Within DFT (LDA), ZnInF6 in R-3 (remark: doubtful: it includes the strain energy of another functional's geometry) is found to have an energy of formation of -2.22 eV/atom. Pb3HgSe3Te in R3m was studied in hybrid DFT (HSE06), where its energy of formation equals -0.43 eV/atom. Within r²SCAN+rVV10, NbPtGe in P63mc is found to have an energy of formation of -0.49 eV/atom. Within TM, Mg3GeN in Pm-3m is found to have an energy of formation of -0.49 eV/atom. Within SCAN+rVV10, Li2TiF6 (lithium hexafluorotitanate) in P-31m (remark: doubtful: it includes the strain energy of another functional's geometry) is found to have an energy of formation of -3.58 eV/atom. Within SevenNet-0 (machine-learned potential), Hg4SeTe3 in R-3m is found to have an energy of formation of -0.05 eV/atom. Within SG4, Li2Ag2TiS4 in I-42m (remark: doubtful: it includes the strain energy of another functional's geometry) is found to have an energy of formation of -0.88 eV/atom. AlSc4Zr in P4/mmm was studied in DFT-PBEsol, where its energy of formation equals -0.15 eV/atom. SrMgIrGa in R3m was studied in DFT (LDA), where its energy of formation equals -0.38 eV/atom. Within PET-OMat-S (machine-learned potential), ZrNb3Ti4Ge4 in Amm2 is found to have an energy of formation of -0.57 eV/atom. Within hybrid DFT (HSE06), Ti3V3C5N in P4/mmm is found to have an energy of formation of -0.87 eV/atom. Within DFT (r2SCAN), Mo3GaC2 in P63/mmc is found to have an energy of formation of -0.06 eV/atom. Within LAK, MgY2Cu in P4/mmm is found to have an energy of formation of -0.17 eV/atom. GaAlAsSb in R3m was studied in DFT (r2SCAN), where its energy of formation equals -0.35 eV/atom. Within r²SCAN+D3(BJ), Ba3In2WO9 in P-3m1 is found to have an energy of formation of -2.66 eV/atom. Within MACE-MPA-0 (machine-learned potential), Ag2AuTlTiS4 in P-42m is found to have an energy of formation of -0.50 eV/atom. Within DFT (r2SCAN), InAlSe2 in Cc is found to have an energy of formation of -0.76 eV/atom. AuInBi in P63mc was studied in PET-OMat-S (machine-learned potential), where its energy of formation equals -0.09 eV/atom. Within SG4, In3GaAs3P in R3m is found to have an energy of formation of -0.14 eV/atom. CaCu2SiTe4 in I-42m was studied in DFT-PBEsol, where its energy of formation equals -0.35 eV/atom. Ti4Ru3In in P4/mmm was studied in DFT (LDA) (remark: doubtful: it includes the strain energy of another functional's geometry), where its energy of formation equals -0.51 eV/atom. CdSiN2 in I-42d was studied in SOGGA, where its energy of formation equals -0.69 eV/atom. Within hybrid DFT (HSE06), NiBiIn4 in P4/mmm is found to have an energy of formation of -0.06 eV/atom. MnPd2Sn in Fm-3m was studied in optPBE-vdW, where its energy of formation equals -0.35 eV/atom.